r²SCAN+rVV10 gives trigonal Ga2O3 (space group #164) a mass per unit volume of 5.76 g/cm3, a decomposition energy (negative if stable) of 174 meV/atom and a cohesive energy per atom of 4.90 eV/atom. When Ga2O3 (α, R-3c) is measured, the density is 6480 kg/m³. When Ga2O3 (β, monoclinic, C2/m) is measured, the cohesive energy is 4.9031 eV per atom (0 K).

DFT-r2SCAN predicts that orthorhombic Mg4Ti6O4N5 (010) (space group #65) (slab: large) has a r2SCAN-calculated hydrogen adsorption energy ΔE_H of 0.19 eV.

r²SCAN+rVV10 gives Rb2KNaCa4I12 (space group C2/m) a total magnetic moment per atom of 0.00 μ_B/atom.

r²SCAN+rVV10 gives orthorhombic SnTeO4F2 (010) (space group #60) a χ (semilocal DFT) of 7.22 eV and an IE (semilocal DFT) of 9.51 eV.